Q: What does r2SCAN give for CNZr2 (space group R-3m)?
A: The 450 nm reflectance is 23 %, the 550 nm reflectance is 17 %, the 633 nm reflectance is 38 % and the 650 nm reflectance is 44 %.

Task: estimate the r2SCAN result for AlNbPt (space group P63/mmc).
Answer: 450 nm reflectance 57 %, 550 nm reflectance 62 %, 633 nm reflectance 63 % and 650 nm reflectance 63 %

Q: What does r2SCAN give for Ca2Pt3Si4Zr (space group P-4m2)?
A: The 450 nm reflectance is 49 %, the 550 nm reflectance is 52 %, the 633 nm reflectance is 57 % and the 650 nm reflectance is 57 %.

Q: What does r2SCAN give for TaNbInC (space group P-3m1)?
A: The 450 nm reflectance is 49 %, the 550 nm reflectance is 47 %, the 633 nm reflectance is 45 % and the 650 nm reflectance is 45 %.

Task: estimate the r2SCAN result for Sc2MgAl (space group P4/mmm).
Answer: 450 nm reflectance 53 %, 550 nm reflectance 59 %, 633 nm reflectance 58 % and 650 nm reflectance 58 %

Task: estimate the r2SCAN result for Ga3SZr5 (space group P63/mcm).
Answer: 450 nm reflectance 45 %, 550 nm reflectance 49 %, 633 nm reflectance 51 % and 650 nm reflectance 51 %

Task: estimate the r2SCAN result for Ag6SrZn6 (space group Immm).
Answer: 450 nm reflectance 71 %, 550 nm reflectance 77 %, 633 nm reflectance 80 % and 650 nm reflectance 80 %

Task: estimate the r2SCAN result for Ga4LaPdRu2 (space group R-3m).
Answer: 450 nm reflectance 47 %, 550 nm reflectance 48 %, 633 nm reflectance 51 % and 650 nm reflectance 52 %

Task: estimate the r2SCAN result for AgBa2IrZn6 (space group Fm-3m).
Answer: 450 nm reflectance 54 %, 550 nm reflectance 42 %, 633 nm reflectance 44 % and 650 nm reflectance 45 %

Q: What does r2SCAN give for MoPd12Zn3 (space group P4/mmm)?
A: The 450 nm reflectance is 62 %, the 550 nm reflectance is 59 %, the 633 nm reflectance is 67 % and the 650 nm reflectance is 68 %.

Task: estimate the r2SCAN result for Ag2Mg8Rh (space group Immm).
Answer: 450 nm reflectance 68 %, 550 nm reflectance 60 %, 633 nm reflectance 57 % and 650 nm reflectance 57 %

Task: estimate the r2SCAN result for CoIrSc (space group Imma).
Answer: 450 nm reflectance 58 %, 550 nm reflectance 60 %, 633 nm reflectance 61 % and 650 nm reflectance 62 %

Q: What does r2SCAN give for AsPdTe (space group P213)?
A: The 450 nm reflectance is 58 %, the 550 nm reflectance is 49 %, the 633 nm reflectance is 52 % and the 650 nm reflectance is 52 %.

Task: estimate the r2SCAN result for Au2La5Pt5 (space group C2/m).
Answer: 450 nm reflectance 43 %, 550 nm reflectance 41 %, 633 nm reflectance 43 % and 650 nm reflectance 43 %

Q: What does r2SCAN give for Sc2Ni2Zn3 (space group C2/m)?
A: The 450 nm reflectance is 51 %, the 550 nm reflectance is 51 %, the 633 nm reflectance is 57 % and the 650 nm reflectance is 58 %.

Task: estimate the r2SCAN result for Ag2Sn4Sr3 (space group C2/m).
Answer: 450 nm reflectance 52 %, 550 nm reflectance 47 %, 633 nm reflectance 39 % and 650 nm reflectance 39 %

Task: estimate the r2SCAN result for GaPt2Ta (space group P63/mmc).
Answer: 450 nm reflectance 50 %, 550 nm reflectance 49 %, 633 nm reflectance 40 % and 650 nm reflectance 39 %

Task: estimate the r2SCAN result for GaPt8Si2 (space group C2/m).
Answer: 450 nm reflectance 60 %, 550 nm reflectance 63 %, 633 nm reflectance 64 % and 650 nm reflectance 64 %

Task: estimate the r2SCAN result for NbPt2Zn (space group P4/mmm).
Answer: 450 nm reflectance 52 %, 550 nm reflectance 58 %, 633 nm reflectance 58 % and 650 nm reflectance 58 %

Q: What does r2SCAN give for CoGa5Sm (space group P4/mmm)?
A: The 450 nm reflectance is 60 %, the 550 nm reflectance is 55 %, the 633 nm reflectance is 52 % and the 650 nm reflectance is 52 %.

Task: estimate the r2SCAN+rVV10 result for LaPdSb (space group P63/mmc).
Answer: 450 nm reflectance 43 %, 550 nm reflectance 41 %, 633 nm reflectance 54 % and 650 nm reflectance 55 %

Task: estimate the r2SCAN result for CaGaSiZn2 (space group I-4m2).
Answer: 450 nm reflectance 55 %, 550 nm reflectance 57 %, 633 nm reflectance 63 % and 650 nm reflectance 63 %

Task: estimate the r2SCAN result for Ir3NiSb8 (space group P2/m).
Answer: 450 nm reflectance 48 %, 550 nm reflectance 45 %, 633 nm reflectance 44 % and 650 nm reflectance 44 %

Q: What does r2SCAN give for BNi3Zn (space group P63/mmc)?
A: The 450 nm reflectance is 32 %, the 550 nm reflectance is 53 %, the 633 nm reflectance is 64 % and the 650 nm reflectance is 64 %.